Calculated properties

crystal & symmetry & system & theory & remark & substitutional energy [eV] \\
\hline
La4Si2Sb & I-42d & germanium replacing silicon (Ge_Si), 1 in 8 & r2SCAN+SOC & - & -0.48 \\
V3B2 & P4/mbm & tin replacing vanadium (Sn_V) (12-fold site), 1 in 18 & r2SCAN meta-GGA & - & 2.71 \\
In7P6As & Imm2 & sulfur replacing phosphorus (S_P) (site 3 of 3), 1 in 12 & AM05 & doubtful: it includes the strain energy of another functional's geometry & 0.13 \\
Hf2CoAl8 & P4/mmm & titanium replacing hafnium (Ti_Hf), 1 in 8 & BEEF-vdW & doubtful: it includes the strain energy of another functional's geometry & 0.06 \\